Computed values

[HSE06+D3(BJ)] O vacancy in the near-interface region of amorphous SiO2 on a single MoS2 layer, distance to interface 1 = 1.8 Å, in a-SiO2, Si coordination number 2 (remark: one site in one model; a metastable level; includes a wider rearrangement of the stack; not converged with the cell's size; this method missed its lab check; includes rebonding): vertical level above valence band of monolayer MoS2 (charge +1 to +2) = -0.09 eV, E(q = +2, geometry of q = +1) − E(q = +2, relaxed geometry) = 1.51 eV, 1D configuration coordinate offset ΔQ, charge states +2/+1 = 19.4 amu^½ Å